Simulation summary

With rev-vdW-DF2, we obtain for AlGaInTe3 (Cm, #8) ((001) biaxial strain, ε = +2.4%) an electron effective mass of 0.22 m₀.